First-principles data

Crystal; Case; Functional; Remark; ε(+1/0) − E_VBM (monolayer WSe2) [eV]; (+1/0) thermodynamic charge transition level referenced to the conduction-band minimum of monolayer WSe2, positive downward [eV]; Thermodynamic transition level ε(+1/0) relative to the valence band maximum of amorphous HfO2 [eV]; E_CBM(a-HfO2) − ε(+1/0) [eV]
an O vacancy near the interface of amorphous HfO2 on monolayer WSe2; 6.3 Å into the amorphous HfO2 from interface 1, at a site bonded to 3 Hf; HSE06+D3(BJ); "one site in one model; one charge is only metastable; the glass itself may hold the carrier; this method missed its lab check"; 2.08; -0.33; 4.42; 1.14